Simulation summary

Calculations on Na3Sr3Zn3Bi2As in Imm2, #44 with PET-OMat-S (machine-learned potential) yield a formation enthalpy of -0.45 eV/atom.

Calculations on Rb2KInBr4 in P2/m, #10 (+2% [001] uniaxial strain, lateral dimensions fixed) with WC yield a strain energy Es of 1.148 meV atom⁻¹ and a stress along the uniaxial loading direction (positive for tension) of 0.471 GPa.

Calculations on Hg6ZnS2Se5 in R3m with PET-OMAD-S (machine-learned potential) yield a polycrystalline shear modulus in the Voigt-Reuss-Hill approximation of 14.91 GPa, a Young's modulus E in the Hill approximation of 40.90 GPa, a single-crystal elastic constant C11 of 76.89 GPa, a single-crystal elastic constant C12 of 41.69 GPa, a single-crystal elastic constant C13 of 38.31 GPa and a single-crystal elastic constant C33 of 88.23 GPa.

Calculations on wurtzite AlN in P63mc (+1% uniaxial strain along [0001]) with r2SCAN yield an average transverse strain of -0.184 %.

With vdW-DF2, we obtain for IrPSe in P213 (remark: without LO-TO splitting) a highest phonon wavenumber at q = 0 (without LO–TO splitting) of 374 cm^-1.

Calculations on ordered In0.5Ga0.5P0.5As0.5 in Pmc21, #26 with r2SCAN (remark: without LO-TO splitting) yield a highest phonon wavenumber at q = 0 (without LO–TO splitting) of 357 cm^-1.

With PET-MAD-S 1.6 (machine-learned potential), we obtain for V6MoRh in Cmmm, #65 a softest optical mode frequency at q = 0 (negative if unstable) of 167.5 cm^-1.

Calculations on NaCaSeCl in R3m, #160 (in the unit cell of NaSrSeCl) with r2SCAN yield a calculated direct band gap of 3.265 eV.

Calculations on Mg6AgGa in I4/mmm with HSE06 (remark: doubtful: it includes the strain energy of another functional's geometry) yield a formation enthalpy of -0.07 eV/atom.

Calculations on TiAl3-type NbGa3 with PET-OMat-S (machine-learned potential) (remark: without LO-TO splitting) yield a highest phonon wavenumber at q = 0 (without LO–TO splitting) of 235 cm^-1.

With SevenNet-0 (machine-learned potential), we obtain for Ta4AlW5 in P4/mmm, #123 ((001) in-plane biaxial strain of +1%, no out-of-plane cell relaxation) a strain energy Es of 5.350 meV atom⁻¹ and a mean in-plane normal stress in the tension-positive convention of 5.018 GPa.

Calculations on rock-salt titanium(III) nitride with LDA yield a DOS near EF (about ±0.2 eV) of 0.389 states/eV per atom, a mean Fermi speed of 7.491 10⁵ m/s, a polycrystalline shear modulus in the Voigt-Reuss-Hill approximation of 210.4 GPa, a Young's modulus E in the Hill approximation of 518.0 GPa, a single-crystal elastic constant C11 of 688.8 GPa and a single-crystal elastic constant C12 of 137.4 GPa. In experiments on TiN (Fm-3m), the shear modulus is 210 GPa (polycrystal, 298 K), the Young's modulus is 340 GPa, the C11 is 625 GPa (cubic) and the C12 is 165 GPa (cubic).

With MACE-MPA-0 (machine-learned potential), we obtain for HfPt3B in Pm-3m, #221 a softest optical mode frequency at q = 0 (negative if unstable) of -80.33 cm^-1.

Calculations on ordered YSc0.5Ga0.5N2 in Pmmm, #47 with r2SCAN yield an electron effective mass m* of 0.23 mₑ.

With PBEsol, we obtain for Gd3PdRh5In3 in Imm2, #44 (remark: doubtful: the cell and its end members may not have kept one structure) a GdPd2In–GdRh2In mixing energy (Fm-3m endmembers as reference) of 16.78 meV atom⁻¹.

With optB86b-vdW, we obtain for ordered Zr0.5Ti0.5S3 in Pm, #6 ([010]–[001] shear strain: +1.8%) a calculated bandgap of 0.60 eV.

With HSE06, we obtain for YNiP in P63/mmc, #194 (remark: without LO-TO splitting) a highest phonon wavenumber at q = 0 (without LO–TO splitting) of 345 cm^-1.

With PBEsol, we obtain for ordered Cd0.2Zn0.8O in C2/m, #12 (remark: doubtful) a direction-averaged optical dielectric constant of 5.859 and a long-wavelength index of refraction (isotropic average) of 2.421.

With BEEF-vdW, we obtain for In3TiRh4 in P4/mmm, #123 a mean atomic volume of 16.7 Å^3/atom.

With HSE06, we obtain for LaIr2Zn2B in P4/mmm, #123 a DOS near EF (about ±0.2 eV) of 0.196 states/eV per atom.

With HSE06, we obtain for Ti2IrAg in P4/mmm, #123 a softest optical mode frequency at q = 0 (negative if unstable) of -79.44 cm^-1.

Calculations on Mg6Ag2Pd in P-3m1, #164 with r2SCAN+SOC yield a DOS near EF (about ±0.2 eV) of 0.289 states/eV per atom.

With HSE03, we obtain for MgAgAlTe3 in Cm, #8 a calculated direct band gap of 1.468 eV, a hole effective mass (harmonic mean over directions) of 0.639 mₑ, a polycrystalline shear modulus in the Voigt-Reuss-Hill approximation of 15.08 GPa, a Young's modulus E in the Hill approximation of 40.31 GPa, a VRH Poisson's ratio of 0.336 and a longitudinal acoustic velocity (polycrystalline average) of 3.608 km/s.

With HSE12, we obtain for ZrGe (zirconium monogermanide) in Cmcm, #63 ((001)-plane biaxial strain: -1.5%) a mean atomic volume of 18.2 Å^3/atom.